DFT results

According to DFT-HSE06, a pair made of W substituting for Hf and F substituting for O (W$_{Hf}$–F$_{O}$) in ordered Hf$_{0.5}$Zr$_{0.5}$O$_{2}$ in Pc, monoclinic (polar orthorhombic phase, Hf and Zr in alternate (001) planes, charge +1, spin 1, on the O site with 2 Hf and 1 Zr at a mean 2.11 Å, about C1 symmetry, nucleus: O with 1 W at 2.07 Å, 2 Zr at 2.15 to 2.28 Å and 1 Hf at 2.23 Å, 2.07 Å from the atom with the most spin) has a principal ¹⁷O hyperfine value (smallest in size) of 0.65 MHz, a principal ¹⁷O hyperfine value (middle in size) of -2.60 MHz, a principal ¹⁷O hyperfine value (largest in size) of 5.53 MHz and a core-polarization part of the isotropic ¹⁷O hyperfine coupling of 1.72 MHz.
According to DFT-HSE06, Pd on Zr's site in monoclinic ZrO2 in P21/c (charge +1, spin 1/2, about C1 symmetry, nucleus: O with 3 Zr at 2.03 to 2.18 Å, 2.99 Å from the atom with the most spin) (remark: a lower, rearranged state exists) has a principal ¹⁷O hyperfine value (smallest in size) of 0.39 MHz, a principal ¹⁷O hyperfine value (middle in size) of 0.64 MHz, a principal ¹⁷O hyperfine value (largest in size) of -11.4 MHz and a core-polarization part of the isotropic ¹⁷O hyperfine coupling of 3.22 MHz.
At the DFT-HSE06 level, Si on Al's site next to a vacancy of O in theta-Al2O3 in C2/m (charge 0, spin 1/2, on the Al site with 4 O at a mean 1.77 Å and the O site with 3 Al at a mean 1.79 Å, about C1 symmetry, nucleus: O with 1 Si at 1.75 Å and 3 Al at 1.94 to 2.10 Å, 4.46 Å from the atom with the most spin) shows a principal ¹⁷O hyperfine value (smallest in size) of -43.5 MHz, a principal ¹⁷O hyperfine value (middle in size) of -44.2 MHz, a principal ¹⁷O hyperfine value (largest in size) of -59.5 MHz and a core-polarization part of the isotropic ¹⁷O hyperfine coupling of 3.12 MHz.
At the DFT-HSE06 level, a pair made of a Cu interstitial defect and Lu substituting for Hf (Cu$_{i}$–Lu$_{Hf}$) in m-hafnium oxide (charge +1, spin 1/2, about C1 symmetry, nucleus: O with 1 Cu at 1.91 Å and 3 Hf at 2.13 to 2.19 Å, 1.91 Å from the atom with the most spin) shows a principal ¹⁷O hyperfine value (smallest in size) of -16.3 MHz, a principal ¹⁷O hyperfine value (middle in size) of -16.4 MHz, a principal ¹⁷O hyperfine value (largest in size) of -66.5 MHz and a core-polarization part of the isotropic ¹⁷O hyperfine coupling of 13.3 MHz.